Calculated properties

| Compound | Space group | System | Method | Bulk modulus [GPa] | observed |
|---|---|---|---|---|---|
| Zr2CN | Pmmn | 2 + 2 superlattice | PBEsol | 252 | - |
| dimagnesium carbide | Fm-3m, cubic | - | r2SCAN | 98 | bulk modulus = 87 GPa (cubic) |
| CsKBa2Sb2 | P-3m1 | 1 + 1 superlattice | HSEsol | 24 | - |
| Zn2Si (zinc silicide) | Fm-3m, cubic | - | PET-OMat-S (machine-learned potential) | 69 | - |
| Hf2Ti2Te3Se3 | P-1 | 2 + 2 superlattice | SevenNet-l3i5 (machine-learned potential) | 42 | - |
| LaAlSe2 | Pm | - | PET-OMAD-S (machine-learned potential) | 55 | - |
| Lu2NbVCo8 intermetallic | P-4m2, tetragonal | (1+1) SL | MACE-MPA-0 (machine-learned potential) | 118 | - |
| Ti3MoCu2 intermetallic | P4/mmm, tetragonal | - | PET-OMat-S (machine-learned potential) | 132 | - |
| SrLaNO | R3m, rhombohedral | - | MACE-MPA-0+D3(BJ) (machine-learned potential) | 98 | - |
| TiCo2CuGa2 | Amm2 | - | PET-OMat-S (machine-learned potential) | 136 | - |
| ScAu intermetallic | Pmma, orthorhombic | - | PBEsol | 115 | - |
| Zr4Co4NiPd | Pmmn | 2 + 2 superlattice | EAM (force field) | 153 | - |